[Pt(C2H8N2)(OH)(H2O)]⁺ cation in water, square planar, singlet, ligand bound by 2 amine N; ligand, in any protonation state: ethylenediamine by B3LYP-D4/C-PCM with no outer waters → minimum Pt–N(amine) bond distance 2.030 angstrom, longest platinum–amine N bond length 2.078 angstrom, d(Pt–OH) 2.016 angstrom, Pt–O(H2O) bond length 2.101 angstrom